Q: What does RPBE//rev-vdW-DF2 give for the reaction CFO* → CF* + O* on Ru(0001) (remark: not checked against measurements)?
A: The energy of reaction with all species adsorbed separately is -0.73 eV.